First-principles data

bare m-ZrO$_2$(-111) surface, Si atom (in C3H9Si; bonded to 3 C, and to O of the surface) of reacted SiMe3F (split into C3H9Si (on O) and F (on Zr)), surface coverage 0.75 nm⁻² by r2SCAN+rVV10 (remark: other products may be lower) -> shortest bond length Si-C 1.86 Å, longest bond length Si-C 1.88 Å, bond length Si-O (to the surface) 1.66 Å, height above the adsorbate-free surface's top heavy atom 1.7 Å